MoFe31Pd32 (space group I4/mmm) by r²SCAN -> shear elastic modulus 73 GPa, Young's modulus 193 GPa
monoclinic Ga(NH₃)₃F₃ (space group No. 14) by r2SCAN+rVV10 -> shear elastic modulus 18 GPa, Young's modulus 47 GPa
orthorhombic V₃GeC (space group No. 63) by r²SCAN -> shear elastic modulus 106 GPa, Young's modulus 272 GPa
tetragonal PrZnSbO (space group No. 129) by r²SCAN -> shear elastic modulus 27 GPa, Young's modulus 73 GPa